Within CCSD(T)//ωB97X-D3(BJ), the gas-phase ion-pair formation e⁻ + GeH2Et2 → GeHEt2⁺ + H⁻ + e⁻ (remark: not checked against measurements) is found to have a reaction threshold energy from thermochemistry at 0 K of 9.52 eV. A surface Co atom (bonded to 9 Co, and to 2 C and Mo of the adsorbate; 0.1 Å above the adsorbate-free surface's top heavy atom) beside reacted Mo(CO)6 (split into C5MoO5 (on Co) and CO (on Co)) on adsorbate-free Co (0001) facet (coverage 1.19 per nm²) was studied in r²SCAN on r²SCAN+rVV10 geometries (remark: other products may be lower), where its Bader effective charge of cobalt in the ground state equals 0.11 e, its Bader charge of Co with the core hole (hole charge included) equals 0.01 e, its ground-state local spin moment of Co equals 1.48 Bohr magnetons and its local spin moment m_s(Co) with the core hole present equals 0.25 Bohr magnetons. An ordered monolayer of the phosphonic acid C11H25O3P (R-PO(OH)2 → RPO3H* + ½ H2, R = undecyl) on Cu(100) (clean surface) (5.26 molecules per nm², 2 per cell) was studied in optB88-vdW on rev-vdW-DF2 geometries (remark: not checked against measurements; noisy by about 0.05 eV), where its work function Φ of the uncoated substrate equals 4.83 eV. Within ωB97M-V//ωB97X-D3(BJ), the process e⁻ + Co(SiH3)(CO) → Co(CO) + SiH3⁻ (dissociative attachment, gas phase) (remark: not checked against measurements; spin-contaminated) is found to have a reaction threshold energy from thermochemistry at 0 K of 1.36 eV. Interstitial B at the 90° Shockley partial in Si in Fd-3m (Burgers vector 1/6⟨112⟩, line along ⟨110⟩, glide plane (111), core structure: glide set, with the single-period reconstruction, one defect per 15.4 Å of line) was studied in HSE06 on r²SCAN geometries (remark: not checked against measurements), where its thermodynamically stable defect charge state at the core, midgap Fermi level equals 0.00 e, its ground-state charge of the defect in bulk material away from the dislocation, E_F at the middle of the band gap equals 1 e, its charge transition level ε(+1/0) at the dislocation core, relative to the bulk VBM equals 0.16 eV, its charge transition level ε(0/-1) at the dislocation core, relative to the bulk VBM equals 0.65 eV and its bulk defect level (+1/-1) above E_v equals 0.89 eV. Within HSE06-D3(BJ)//r²SCAN+rVV10, the etch step *Ti + *OH + HF(g) + H2O(g) → *Ti-F + H2O(g) + H2O(g) (HF turning OH into H2O, with H2O as the proton's relay) on hydroxylated TiO2(001) (anatase), 4.7 terminal OH nm⁻² (1.28 nm² cell) (remark: not checked against measurements; other bonds change too) is found to have a transition-state energy relative to the adsorbed products of 0.47 eV and an overall activation energy with desorption included, taken as the largest climb from any state to a later one of 1.08 eV. Within r²SCAN+rVV10, anatase TiO2 with 1 N for O and 1 interstitial H in 8 formula units (lowest arrangement found, stress-free, space group Cm) (remark: not checked against measurements) is found to have an O weight at the valence band maximum (VBM) of 0.47, a N weight at the valence band maximum (VBM) of 0.40, a Ti weight at the valence band maximum (VBM) of 0.12 and a Ti contribution to the conduction band minimum of 0.97. An O atom (bonded to 1 In and 2 Ga; 1.80 Å from the defect) at an O vacancy holding one H (charge -1; as H on metal; the missing O was bonded to 2 In and 1 Ga; nearest metals Ga at 1.6 Å, In at 2.1 Å, In at 2.7 Å, Ga at 3.5 Å and Ga at 3.6 Å) in a-InGaZnO4 cooled at a rate of 270 × 10¹² K/s was studied in r²SCAN (remark: such values missed their lab check; a learned potential made the glass; it may ionize in a larger cell; metals trap two of the electrons, and in HSE06 such forms are almost never as stable as charge +1), where its NQCC C_Q for ¹⁷O equals -4.55 MHz and its η_Q equals 0.81. Within RPBE ΔSCF on r²SCAN+rVV10 geometries, a C atom (bonded to H and 2 C, and to Ru of the surface) of intact adsorbed Pt(MeCp)Me3 on 0.25 ML O(hcp)/Ru(0001)-(2×2) (coverage 0.99 per nm²) (remark: not checked against measurements; partly dissociated, with a bond stretched by over 18%) is found to have a core-level C 1s binding-energy shift (relative to C bonded to H, 2 C and Pt in gaseous Pt(MeCp)Me3, 1.41, 1.43 and 2.33 Å from its heavy neighbours, after adding the adsorbate-free surface's work function) of -1.71 eV. Within PBE0-D3(BJ)//ωB97X-D3(BJ), the gas-phase dissociation AlMe(OiPr) → AlMe + OiPr (remark: not checked against measurements) is found to have a bond dissociation energy at 0 K of 3.40 eV. Within HSE, C incorporated on the O sublattice in m-ZrO2 (charge +2, spin 1, on the O site with 3 Zr at a mean 2.09 Å, about C1 symmetry, nucleus: O with 1 C at 1.32 Å and 2 Zr at 2.19 to 2.23 Å, 1.32 Å from the atom with the most spin) (remark: this charge is never the stable one; the ground state is unsure) is found to have a Fermi contact hyperfine coupling a_iso of ¹⁷O of -13.3 MHz, an anisotropic ¹⁷O hyperfine coupling constant b (A∥ = a + 2b) of 10.9 MHz, a ¹⁷O quadrupole coupling constant of -5.49 MHz, a quadrupolar asymmetry parameter η_Q of 0.62, a ∫(ρ↑ − ρ↓) dV over the atom's Voronoi cell of 0.259 electrons and a local s-channel spin population (PAW-sphere projection) of 0.004 electrons. A Ta atom (bonded to 5 Cl, and to N of the surface) of intact adsorbed TaCl5 on amorphous Si3N4 slab terminated by NH2 (4.3 nm⁻²) and NH (4.3 nm⁻²) (coverage 0.86 per nm²) was studied in r²SCAN on r²SCAN+rVV10 geometries (remark: one small patch, and a learned potential made the glass; the surface is metastable, as it has a lower form; a bond of the surface opens; less sure, as electrons probably drifted into a level that the hole pulls down), where its Bader charge of Ta with the core hole (hole charge included) equals 2.27 e and its adsorbate Bader electron gain in the core-hole state (overstates charge transfer) equals 0.43. Within HSE06 on r²SCAN geometries, a Ga atom (bonded to 4 O; 3.68 Å from the defect) at interstitial H (charge -1; as a hydroxyl; nearest metals Zn at 2.4 Å, Zn at 2.6 Å, In at 2.7 Å, In at 2.7 Å and Zn at 2.8 Å) in amorphous indium gallium zinc oxide with an atomic ratio of In:Ga:Zn = 2:1:3 (remark: such values missed their lab check; a learned potential made the glass; it may ionize in a larger cell; metals trap two of the electrons, and in HSE06 such forms are almost never as stable as charge +1; includes a lasting rearrangement of the glass) is found to have a ⁷¹Ga quadrupole coupling constant (C_Q) of 21.2 MHz. Within GGA-PBEsol, C hopping between interstitial positions in rutile SnO2 in P4_2/mnm (path: the lowest for long-range travel along one line, charge +4) (remark: a rival form or path lies close; not checked against measurements) is found to have a lowest eigenvalue of the saddle-point elastic dipole tensor relative to the orientation-averaged ground state (positive for lattice expansion) of -13.5 eV, a middle eigenvalue of ΔP = P_saddle − ⟨P_ground state⟩, with ⟨ ⟩ the average over orientations (positive for lattice expansion) of 2.9 eV and a maximum eigenvalue of the elastic dipole difference P_saddle − ⟨P_gs⟩, with ⟨ ⟩ the average over orientations (positive = expansive) of 9.7 eV. gaseous Zn(OSiH3) (name: (siloxo)zinc) was studied in CCSD(T)//ωB97X-D3(BJ) (remark: not checked against measurements; the ion is at best metastable), where its adiabatic IP equals 8.69 eV. the gas-phase reaction WF3(OH)3 → WF3(OH)2 + OH was studied in a collision-limit estimate on ωB97M-V//PBE0-D3(BJ) (remark: not checked against measurements), where its log10 of an upper bound on the high-pressure rate constant in s⁻¹ at 200 °C equals -19.7, its log10 of an upper bound on the high-pressure rate constant in s⁻¹ at 300 °C equals -13.1 and its log10 of an upper bound on the high-pressure rate constant in s⁻¹ at 400 °C equals -8.4. Within HSE, As incorporated on the O sublattice in low quartz (SiO2) (in its lowest form at each charge) (remark: not checked against measurements) is found to have a V_rel (q = -1, E_F = VBM) of 37.3 Å3, a relaxation volume (charge state -1, electron reservoir at the CBM) of 20.5 Å3, a dΔE_f/dε for (001) in-plane biaxial strain (positive in tension), q = -1, ε_F = 0 at the VBM of -150 meV/%, a strain derivative of the defect formation energy for uniaxial stress along [100] (tensile strain positive), charge state -1, E_F at the VBM, minimum over defect orientations of -100 meV/% and a maximum strain derivative of the defect formation energy over orientations, uniaxial tension along [100], charge state -1, Fermi level at the VBM of -57 meV/%. The reaction ZnCl* + F* + HCl(g) → ZnCl2* + HF(g) at a top Zn atom (originally bonded to 4 F and 1 O) on fluorinated w-ZnO(10-10) (11.9 F/nm²) (1.34 nm² cell) was studied in rev-vdW-DF2//r²SCAN+rVV10 (remark: not checked against measurements; a state may be metastable; the surface is metastable, as it has a lower form), where its energy of reaction for ligand uptake equals -0.43 eV. Within r²SCAN+rVV10 on r²SCAN geometries, cleavage fracture on a (111) plane decorated with Ge_Rh substitutional defects in Rh in Fm-3m (4.0 Ge per nm² or 1 per 4 primitive cells of the plane, neutral cell, cut between atomic planes 2.19 Å apart) (remark: not checked against measurements) is found to have a change in rigid work of separation per Ge atom relative to the pure crystal of -0.83 eV, a critical stress σ_c for rigid cleavage, estimated at the r²SCAN peak-stress opening of 33.4 GPa and a relative shift of the maximum traction from the pure-crystal value, estimated at the opening of maximum traction in r2SCAN of -9.9 %. the gas-phase dissociative electron attachment e⁻ + SnCl3(dmae) → SnCl3 + dmae⁻ (dmae: 2-dimethylaminoethoxo) was studied in PBE0-D3(BJ)//ωB97X-D3(BJ) (remark: not checked against measurements), where its reaction threshold energy from thermochemistry at 0 K equals 1.86 eV. Ge on B's site in cubic BAs in F-43m was studied in r²SCAN with HSE06 band edges (remark: a further charge may be stable; this method missed its lab check), where its most positive stable charge equals 1 e and its lowest stable charge state q equals 0.00 e. gaseous ReH3 (name: rhenium trihydride) was studied in PBE0-D3(BJ)//ωB97X-D3(BJ) (remark: the singlet is spin-contaminated, so the true gap may differ much; a ground state's spin is unsure), where its E_el(S = 0) − E_el(S = 2) equals 0.56 eV. Within PBEsol + Landauer transport, the asymmetric 27.8° grain boundary (2 -8 7)/(-10 4 1) (Σ13) in fcc Al (remark: the same calculation in r2SCAN missed its lab check) is found to have an areal resistance of 0.332 fΩ m², an electron reflection coefficient R (mean), (2 -8 7) side incidence of 31.8 %, an electron reflection coefficient R (mean), (-10 4 1) side incidence of 34.1 % and a ballistic Landauer conductance per unit area of 0.9921 ×10¹⁵ S/m². Within r²SCAN+rVV10, wurtzite-type AlN with lanthanum substituted on 33.3% of the cation sites ((0001) film at -3% biaxial strain, one quasi-random Al32La16N48 cell) is found to have an average Born effective charge of Al perpendicular to the c axis of 2.63 e, a mean c-axis Born effective charge of Al of 2.78 e, an average Born effective charge of La perpendicular to the c axis of 3.88 e, a mean c-axis Born effective charge of La of 4.00 e, an average Born effective charge of N perpendicular to the c axis of -3.04 e and a mean c-axis Born effective charge of N of -3.19 e.